Calculated properties

reaction MoCpN(CO)* → MoCpN* + CO* on Mo(110) precovered with 10.7 O per nm², cell cross-section 1.12 nm^2
functional: RPBE//rev-vdW-DF2
remark: the layer rearranges into a higher form than its reference, and a lower one may exist; the layer has a lower arrangement that the search missed; the barrier may be far too high, as the path may not begin at the reactant's lowest pose
activation energy from the adsorbed reactant: 1.36 eV

the reaction CH3OH* → CH3O* + H* on Ru(0001) precovered with 2.5 acac per nm², 1.59 nm² cell, acac: acetylacetonate
functional: r²SCAN+rVV10//rev-vdW-DF2
remark: not checked against measurements
reaction energy at infinite separation of the adsorbed species: -0.41 eV

splitting of CHCHCCHCO* into co-products CHCHCCH* and CO* on the (100) face of iridium
functional: RPBE//rev-vdW-DF2
activation energy from the adsorbed reactant: 0.33 eV

AlN(10-10) with 1 ML of NH2 on Al and 1 ML of H on N (1 ML = one per top-layer atom of that element), surface N atom (bonded to 2 H and Al, and to Zr of the adsorbate; donating an H bond to N; 0.1 Å above the adsorbate-free surface's top heavy atom) beside the adsorbed product of the step N-H* + ZrCp(NMe2)3 → N-Zr(C5H5)(NMe2)2* + HNMe2, surface coverage 1.08 nm⁻²
functional: PBEsol ΔSCF on r²SCAN+rVV10 geometries
remark: its lab check passed, but had no case like this; the product may have lower forms
N 1s binding energy (referenced to the vacuum level of the adsorbate-free surface, calibrated to one measured line): 402.03 eV
N 1s relative binding energy (substrate line set to zero): 1.09 eV

(111) surface of germanium with every outermost atom terminated by a single hydrogen atom, etch step (*Ge)GeH3 → *GeH + GeH2(g) (GeH2 leaving), supercell cross-section 1.25 nm²
functional: HSE06-D3(BJ)//r²SCAN+rVV10 with a CCSD(T) cluster correction
remark: r2SCAN+rVV10 missed its lab check on barriers; a lower path may exist; the products lie above the transition state; the saddle covers only part of the step
Ea: 1.75 eV
overall energy barrier (largest increase from any state to a subsequent one, including desorption): 2.34 eV

gas-phase reaction Ga(C2H5)2(CH3O) + CH3OH → Ga(C2H5)(CH3O)2 + C2H6
functional: ωB97X-D3(BJ)
d(Ga–O) of the new bond in the first product: 1.79 Å
Ga-O Mayer BO (bond formed, product 1): 1.04
net atomic charge of Ga in the first product by Hirshfeld partitioning: 0.60 e
new H–C bond length in the second product: 1.10 Å
second-product Mayer bond order for the newly created H–C bond: 0.98

a-SiO2 (1 OH : 6 Si) with a single Ir interstitial, charge -1, Fermi level at the gap centre, ⟨lowest-energy site⟩ averaged over the simulation cells
functional: HSE06 on r²SCAN geometries
remark: not checked against measurements; the glass is a bond-switching model
solution energy relative to an isolated Ir atom: -1.38 eV

W (Im-3m), kink in the step along [1-11] on the (110) surface, unreconstructed, from the vicinal (13 11 -4) surface with kinks 9.1 Å apart and terraces 9.3 Å wide, for the W atom with 9 neighbours within 3.28 Å
functional: DFT-PBEsol
outward displacement from the bulk position normal to the vicinal surface: -0.14 Å
average relative bond-length change Δd/d_bulk: -1.8 %
centroid of the occupied d-projected DOS with respect to EF: -2.40 eV

amorphous HfO2 with 6.7 F per nm², Hf atom (bonded to 4 Cl, and to 2 F of the surface) of intact adsorbed HfCl4, coverage 0.84 per nm²
functional: HSE06 ΔSCF on r²SCAN+rVV10 geometries
remark: not checked against measurements; one small patch, and a learned potential made the glass; the surface is metastable, as it has a lower form; a bond of the surface opens; less sure for a transition metal in a compound
hafnium 4f7/2 core-electron binding energy shift (ΔCEBE) from Hf bonded to 4 Cl in gaseous HfCl4: -1.34 eV

Mg on In's site with added H near the interface of amorphous Al2O3 on amorphous In3GaZn2O8, 2.4 Å into the amorphous In3GaZn2O8 from interface 1
functional: DFT-HSE06
remark: one site in one model; a metastable level; the glass itself may hold the carrier; involves a charge at which the stack's own anions bond to each other; this method missed its lab check
thermodynamic charge-state transition energy (+2/+1) measured from the valence band top of amorphous In3GaZn2O8: 1.85 eV

adjacent Re_Mo–O_Te complex in free-standing monolayer 2H-MoTe2
functional: dielectric-dependent range-separated hybrid r²SCAN
most positive stable charge state: 1 e
minimum stable defect charge q_min: -1 e

C54-TiSi2(131), Si/Ti termination, with B in a subsurface interstitial site, axes a < b < c, 1.4 B atoms/nm², most stable site at most 2.15 Å below the surface
functional: rev-vdW-DF2
remark: this method missed its lab check on pure metals
formation energy of absorbed B from gas-phase BH3 with 3/2 H2(g) as by-product (negative means exothermic): -1.11 eV
energy referenced to boron adsorbed on the surface: -0.29 eV

amorphous Ga-Zn mixed oxide with a molar Ga-to-Zn ratio of 1:2, Zn atom (bonded to 4 O at 1.91 to 2.12 Å) (the lower in coupling of 2 such), defect-free quenched configuration #7
functional: DFT-r2SCAN
remark: such values missed their lab check; a learned potential made the glass
QCC C_Q for Zn-67: -24.3 MHz
asymmetry parameter η of the electric field gradient tensor: 0.85

dissociation of adsorbed CCHCHCHCC into adsorbed CCCHCHCC and H on Rh(100)
functional: rev-vdW-DF2
remark: this method missed its lab check
activation energy from the adsorbed reactant: 0.51 eV

amorphous In-Ga-Zn-O (In:Ga:Zn = 2:1:1), O atom (bonded to 1 In, 1 Ga and 1 Zn; 3.23 Å from the defect) at interstitial H (charge -1; as a hydroxyl; nearest metals In at 2.4 Å, Ga at 2.5 Å, In at 2.8 Å, In at 2.8 Å and In at 3.2 Å)
functional: DFT-r2SCAN
remark: not checked against measurements; a learned potential made the glass; it may ionize in a larger cell; metals trap two of the electrons, and in HSE06 such forms are almost never as stable as charge +1; includes a lasting rearrangement of the glass; without the cell's charged background, about 0.2 eV higher per unit of positive charge; with the core hole its sign may differ
O 1s binding energy shift without final-state effects, relative to the O average in the defect-free film: -0.36 eV
defect-induced initial-state shift in the O 1s binding energy of the same atom: -0.14 eV

α-quartz SiO2 (P3_221), germanium–hydrogen complex (Ge(Si)–H(i)), spin state with total moment 1 μB for defect charge 0 and 0 μB for defect charge -1
functional: r²SCAN + one-dimensional multiphonon theory with HSE06 coupling
remark: it has rearranged away from the named sites; one charge is never the lowest (negative U); such values missed their lab check badly, and real capture can be far faster
direct multiphonon electron capture cross-section at 300 K, charge state 0: 3.7e-17 cm²

TiI4 adsorbed on the Al-terminated Al3Ti(110) surface pre-covered by 17.1 H nm⁻², cell cross-section 1.4 nm^2
functional: optB88-vdW//rev-vdW-DF2
remark: the same calculation in rev-vdW-DF2 missed its lab check on clean surfaces; the surface itself rearranges; the layer rearranges into a higher form than its reference, and a lower one may exist; an adsorbed state may be short-lived; it may split as it lands; the search may have missed a lower arrangement of the layer
binding energy to the surface (negative if bound): -1.61 eV
shift in adsorption energy vs. the clean surface (positive if weaker): 0.80 eV

hydroxylated α-Al2O3(0001) (15.3 bridging OH/nm²), band of the bend of OH bonded to two Al (mixed with the symmetric N-C stretch of CH3 bonded to N; rock of CH3 bonded to N; the higher in wavenumber of 2 such; one mode per cell) at the reacting site after the step O-H* + SiMe2(NMe2)2 → O-SiMe2(NMe2)* + HNMe2, supercell cross-section 1.4 nm²
functional: rev-vdW-DF2
remark: not checked against measurements; the product may have lower forms
per-cell infrared absorption intensity for light polarized normal to the surface: 0.4 km/mol

single H substituting for one O in amorphous In–Sc oxide of composition In:Sc = 5:1
functional: HISS
remark: a learned potential made the glass; not checked against measurements; some of its traps are shallow in r2SCAN, and may ionise in a larger cell; leaves out sites that trap nothing; at some sites another trap is over 1 eV lower
spread (1σ) of the +1/-1 defect transition level over sites: 0.34 eV
standard deviation among sites of the charge-state transition level (+1/-1), after any energetically downhill hop in either charge state: 0.13 eV

originally bare NbN(100) in which 7.7 N per nm² were replaced by 3 F apiece, 0.78 nm^2 surface supercell
functional: r²SCAN+rVV10
remark: a rebuilt layer, which a real surface needn't reach; r2SCAN+rVV10's magnetism here may be an artefact; the slab may be too thin
mean Bader charge of added F bonded to 2 Nb: -0.70 e
average F–Nb bond length of added F bonded to 2 Nb: 2.095 Å

intermediate in the aqueous cleavage of the Ge-O bond of Ge(GeH3)3-OH (a cluster model of germanium) by acid hydrolysis with H3O⁺, 3 further explicit waters, etchant at 1 mol/L, associative path; at this point: adduct
functional: ωB97M-V/SMD//B3LYP-D4
Ge-O Wiberg bond order (bond to the leaving group): 0.19
intrinsic atomic orbital (IAO) charge on the Ge center: 0.37 e
leaving O atom charge (IAO): -0.75 e

amorphous In-Zn mixed oxide with a molar In-to-Zn ratio of 2:1, Zn atom (neighbours O at 1.94, 1.94, 1.97 and 1.99 Å; nearest metal Zn at 2.94 Å; 3.94 Å from the defect) at an O vacancy (charge +2; the missing O was bonded to 4 In; nearest metals In at 2.4 Å, In at 2.4 Å, In at 2.7 Å, In at 2.9 Å and Zn at 3.6 Å)
functional: r²SCAN ΔSCF
remark: not checked against measurements; a learned potential made the glass; without the cell's charged background, about 0.2 eV higher per unit of positive charge
Zn 2p core-level binding energy shift relative to the Zn average in the defect-free film: 0.09 eV

InP (F-43m), ordered alloy formed by replacing 1 out of every 8 P atoms with As, In8P7As (F-43m), uncharged cell, stretched in the [111] direction with all other strains free to relax
functional: RPBE
remark: not checked against measurements; earlier instabilities weren't tested
tensile σ_ideal (first true-stress peak): 8.97 GPa
engineering strain at the peak of the tensile stress–strain curve: 15 %
relative change in theoretical tensile strength σth vs. the pure host: -3.5 %

tetragonal W2N (I4_1/amd), free-standing (100) nanofilm (thickness 0.64 nm), 3-layer slab
functional: RPBE on rescaled r²SCAN geometries
remark: not checked against measurements
energy per atom relative to the bulk crystal at 0 K: 0.430 eV atom⁻¹
excess energy per unit nominal surface area at 0 K: 1.80 J m-2